DFT results

## GaP, Ru_Ga, charge -1, spin 1, about C3v symmetry, nucleus: Ga with 4 P at 2.37 to 2.38 Å, 3.73 Å from the atom with the most spin, mean of 3 alike
PBEsol on HSE06 geometries results
remark: the ground state is unsure; the isotropic part lacks core polarization
A_iso(⁶⁹Ga): -8.76 MHz
Ga-69 dipolar hyperfine constant A_dip (A∥ = A_iso + 2A_dip): -0.47 MHz

## zinc-blende GaAs in F-43m, N on As's site next to Si on Ga's site, charge 0, spin 1/2, about Cs symmetry, nucleus: Ga with 4 As at 2.44 to 2.51 Å, 4.3 Å from the atom with the most spin, mean of 2 alike
r2SCAN on HSE06 geometries results
remark: this charge is never the stable one; probably depends on the cell's size; rough, as it's sensitive to the k-mesh; the isotropic part lacks core polarization; in a test radical the isotropic part was over 25% off the all-electron value
A_iso(⁶⁹Ga): 219 MHz
Ga-69 dipolar hyperfine constant A_dip (A∥ = A_iso + 2A_dip): 4.73 MHz

## monoclinic Ga2O3, Cl_O-Li_Ga pair, charge 0, spin 1/2, on the Ga site with 4 O at a mean 1.84 Å and the O site with 3 Ga at a mean 1.91 Å, about C1 symmetry, nucleus: Ga with 4 O at 1.83 to 1.86 Å, 3.22 Å from the atom with the most spin
PBEsol on HSE06 geometries results
remark: the isotropic part lacks core polarization
A_iso(⁶⁹Ga): -22.7 MHz
Ga-69 dipolar hyperfine constant A_dip (A∥ = A_iso + 2A_dip): 0.71 MHz

## GaN, Be_Ga-v_Ga pair, charge -2, spin 1, about C1 symmetry, nucleus: Ga with 4 N at 1.92 to 1.95 Å, 3.94 Å from the atom with the most spin
DFT-HSE06 results
remark: the isotropic part lacks core polarization
A_iso(⁶⁹Ga): -49.2 MHz
Ga-69 dipolar hyperfine constant A_dip (A∥ = A_iso + 2A_dip): 1.64 MHz